| compound | case | theory | remark | Bader charge of the reacting Si atom at the transition state [e] |
|---|---|---|---|---|
| amorphous SiO2 surface bearing 4.1 OH groups per nm² | reaction O-Si(OMe)3* + H2O → O-Si(OH)(OMe)2* + MeOH (co-reactant's ligand exchange; following O-H* + Si(OMe)4 → O-Si(OMe)3* + MeOH; the grafted Si is bonded to one O of the surface), 1.45 nm² surface cell | r2SCAN+rVV10 | one patch of a glass that a learned potential made | 3.34 |